Simulation summary

| Compound | Space group | Method | Sm-5d N(E_F) per eV per Sm atom | Ir-5d N(E_F) per eV per Ir atom | Ge-4s N(E_F) per eV per Ge atom | Ge-4p N(E_F) per eV per Ge atom |
|---|---|---|---|---|---|---|
| IrSmGe₂ | Immm | r²SCAN | 0.41 | 0.32 | 0.022 | 0.20 |